{"formula": "monoclinic Ag2CuSn", "sg": "P2_1/m, No. 11", "case": "uniaxial [001] strain of -0.5%", "xc": "PBEsol", "cell volume per atom [A^3/atom]": 16.8}
{"formula": "rhombohedral AlGaZnO4", "sg": "R3m, No. 160", "xc": "PET-MAD-S 1.6 (machine-learned potential)", "cell volume per atom [A^3/atom]": 10.3}
{"formula": "orthorhombic Hf2ZrNbO8", "sg": "Amm2, No. 38", "case": "biaxially strained by +1% in the (010) plane", "xc": "PBEsol", "cell volume per atom [A^3/atom]": 10.9}
{"formula": "Ba2ZrPbO6", "sg": "I4/m", "xc": "SevenNet-0 (machine-learned potential)", "cell volume per atom [A^3/atom]": 15.8}